First-principles data

According to vdW-DF-cx, monoclinic PtS4Zr (P2/m) (+2.25% shear deformation between [010] and [001]) has an energy relative to the unstrained structure of 1.202 meV atom⁻¹ and a τ of 0.863 GPa.